monoclinic HfO₂ (P2₁/c), tantalum–barium defect pair (Ta_Hf–Ba_Hf), spin-polarized, total moment 0 μB at charge state +1 and 1 μB at charge state 0
functional: DD-r2SCAN
remark: one charge is never the lowest (negative U); from an extrapolated curve; such values missed their lab check
Franck–Condon relaxation energy in charge state +1 after a vertical transition from charge state 0: 2.61 eV
mean number of phonons emitted (Huang–Rhys factor) on relaxing in charge state +1 from the charge 0 geometry: 51

α-cristobalite SiO₂(101) surface with 4.9 single silanol groups/nm², reaction O-SiHMe2* + NH3 → O-SiMe2(NH2)* + H2 (co-reactant's ligand exchange; following O-H* + SiH2Me2 → O-SiHMe2* + H2; the grafted Si is bonded to one O of the surface), in-plane supercell area of 1.63 nm²
functional: HSE06-D3(BJ)//r2SCAN+rVV10 with a ωB97M-V cluster correction
remark: r2SCAN+rVV10 missed its lab check on barriers
energy barrier relative to the adsorbed reactants: 1.55 eV
TS energy relative to isolated reactants: 0.88 eV
ΔE‡_rev (adsorbed products → TS): 1.81 eV